DFT-r2SCAN predicts that an O atom (bonded to 4 In at 2.13 to 2.35 Å) in a-InGaZnO4 (cooling rate 270 K/ps) (quenched, defect-free, sample ID 6) (remark: such values missed their lab check; a learned potential made the glass) has a quadrupole coupling C_Q of ¹⁷O of -2.19 MHz and a field-gradient asymmetry η of 0.68.
DFT-r2SCAN predicts that an O atom (bonded to 1 In, 1 Ga and 1 Zn; 3.80 Å from the defect) at an O vacancy (charge 0; the missing O was bonded to 2 In, 1 Ga and 1 Zn; nearest metals Zn at 1.8 Å, In at 1.8 Å, Ga at 2.3 Å, In at 2.6 Å and Zn at 3.3 Å) in amorphous oxide with a metal composition of In:Ga:Zn = 1:3:6 (remark: such values missed their lab check; a learned potential made the glass; it may ionize in a larger cell) has a quadrupole coupling C_Q of ¹⁷O of 6.03 MHz and a field-gradient asymmetry η of 0.38.
HSE06 on r2SCAN geometries gives an O atom (bonded to 1 In and 2 Ga; to 2 In and 1 Ga without the defect; 3.94 Å from the defect) at an O vacancy (charge +2; the missing O was bonded to 1 In, 1 Ga and 2 Zn; nearest metals Zn at 2.3 Å, Zn at 2.3 Å, Ga at 2.9 Å, Ga at 3.2 Å and In at 3.7 Å) in amorphous In-Ga-Zn oxide (In:Ga:Zn = 4:2:3) (remark: such values missed their lab check; a learned potential made the glass; includes a lasting rearrangement of the glass) a quadrupole coupling C_Q of ¹⁷O of 4.53 MHz.
LAK on r2SCAN geometries gives an O atom (bonded to 2 Ga and 2 Zn at 1.91 to 2.09 Å) in amorphous oxide with a metal composition of In:Ga:Zn = 2:1:2 (quenched, defect-free, sample ID 1) (remark: such values missed their lab check; a learned potential made the glass) a quadrupole coupling C_Q of ¹⁷O of -2.80 MHz.
HSE06 on r2SCAN geometries predicts that an O atom (bonded to 4 In; 3.93 Å from the defect) at interstitial H (charge -1; as H on metal; nearest metals In at 1.9 Å, In at 2.1 Å, In at 2.9 Å, In at 3.0 Å and Zn at 3.4 Å) in amorphous oxide with a metal composition of In:Ga:Zn = 4:1:1 (remark: such values missed their lab check; a learned potential made the glass; usually not the lowest form at this charge) has a quadrupole coupling C_Q of ¹⁷O of -2.89 MHz.
HSE06 on r2SCAN geometries gives an O atom (of a hydroxyl; neighbours Ga at 1.87 Å (which has 4 O), Ga at 1.92 Å (5 O); H at 1.004 Å; 1.0 Å from the defect) at an O vacancy holding two H (charge +2; as one H on metal and a hydroxyl; the missing O was bonded to 2 Ga and 1 Zn; nearest metals Ga at 1.8 Å, Ga at 1.9 Å, Zn at 2.1 Å, Ga at 2.5 Å and Ga at 3.7 Å) in amorphous oxide with a metal composition of In:Ga:Zn = 2:1:1 (remark: such values missed their lab check; a learned potential made the glass) a quadrupole coupling C_Q of ¹⁷O of 6.67 MHz and a field-gradient asymmetry η of 0.58.
HSE06 on r2SCAN geometries gives an O atom (bonded to 1 In and 2 Ga; 3.59 Å from the defect) at interstitial H (charge -1; as a hydroxyl; nearest metals Ga at 2.5 Å, In at 2.8 Å, Zn at 2.8 Å, Zn at 3.2 Å and Ga at 3.3 Å) in amorphous oxide with a metal composition of In:Ga:Zn = 3:1:2 (remark: such values missed their lab check; a learned potential made the glass; it may ionize in a larger cell; metals trap two of the electrons, and in HSE06 such forms are almost never as stable as charge +1) a quadrupole coupling C_Q of ¹⁷O of 4.19 MHz.
DFT-r2SCAN predicts that an O atom (bonded to 1 In, 1 Ga and 1 Zn; 3.30 Å from the defect) at interstitial H (charge +1; as a hydroxyl; nearest metals Zn at 2.3 Å, In at 2.5 Å, Zn at 2.6 Å, In at 2.7 Å and Zn at 3.2 Å) in amorphous In-Ga-Zn oxide (In:Ga:Zn = 1:1:2) (remark: such values missed their lab check; a learned potential made the glass) has a quadrupole coupling C_Q of ¹⁷O of 4.46 MHz and a field-gradient asymmetry η of 0.63.